An O atom (bonded to 2 Hf at 1.90 to 1.95 Å with an angle of 140°; 2.5 Å from the defect's centre; 2.7 Å into the monoclinic HfO2(001) from the electrode's outer plane) at an O vacancy (1.9 Å into the monoclinic HfO2(001) from the electrode's outer plane) in a stack of monoclinic HfO2(001) between TaN(001) electrodes was studied in LAK ΔSCF on r2SCAN geometries (remark: atoms' shifts narrowly missed their lab check; one small model of the interface; the stack has a lower, rebuilt form; atoms move off their sites; the oxide's binding energies are probably too high), where its core-level O 1s binding energy (from the Fermi level, calibrated to one measured line) equals 530.60 eV.